[PET-OMAD-S (machine-learned potential)] pyrite-type GeN2, (001)-plane biaxial strain: +0.5%: V/N = 8.6 Å³/atom
[PET-MAD-S 1.6 (machine-learned potential)] Pd4Zr2HfAs4 (Pm, #6): compression modulus = 124 GPa
[PBEsol] ScLuLi4K2Sb4 (C2/m, #12): theoretical bandgap energy = 0.32 eV
[r²SCAN] CuNiLaSi2 (P4/nmm, #129), (001)-plane biaxial strain: +1%: cell parameter a = 4.156 angstrom, length of lattice vector c = 9.656 angstrom, ρ = 6.319 g/cm³, average nearest-neighbor distance = 2.543 angstrom, shortest Cu nearest-neighbour distance = 2.461 angstrom, maximum distance from Cu to its first-shell neighbors = 2.461 angstrom